Task: estimate the r2SCAN ΔSCF on r2SCAN+rVV10 geometries result for an O atom (bonded to C and Si; one of 2 alike) of intact adsorbed Si(OEt)4 on surface-hydroxylated m-HfO₂(1̄11) (2.3 OH_t and 2.3 OH_br per nm²) (adsorbate coverage of 0.76 per nm²) (remark: its lab check passed, but had no case like this).
Answer: EB(O 1s) (adsorbate-free surface E_vac = 0, calibrated to one experimental line) 536.36 eV, O 1s CLS relative to the substrate component 1.15 eV, O 1s initial-state shift vs. the substrate line -0.22 eV and final-state component of the O 1s CLS (referenced to the substrate line) 1.37 eV

Task: estimate the r2SCAN ΔSCF on r2SCAN+rVV10 geometries result for a C atom (bonded to 3 C; C-C 1.35 to 1.49 Å; one of 2 alike) of gaseous pentamethylcyclopentadiene (C5Me5H) (molecule in isolation).
Answer: C 1s XPS binding energy on the vacuum scale with single-line experimental calibration 289.59 eV, shift in C 1s core ionisation energy relative to carbon attached to 4 H in CH₄ gas -1.26 eV, initial-state C 1s chemical shift referenced to C bonded to 4 H atoms in the free CH₄ molecule 0.30 eV and C 1s final-state shift (screening part only) vs. C bonded to 4 H in CH₄(g) -1.56 eV

Task: estimate the optB88-vdW//rev-vdW-DF2 result for the reaction SiC* → C* + Si* on Co/Si-terminated CoSi(100) (remark: the same calculation in rev-vdW-DF2 missed its lab check).
Answer: energy barrier for the surface reaction from the adsorbed initial state 0.98 eV

Task: estimate the r2SCAN + SOC result for Al₂Nb₃C (P4₁32) (r2SCAN lattice parameters and atomic positions).
Answer: specific Sharvin conductance, (001) plane 0.216 ×10¹⁵ S/m², specific Sharvin conductance, (110) plane 0.206 ×10¹⁵ S/m² and specific Sharvin conductance, (111) plane 0.206 ×10¹⁵ S/m²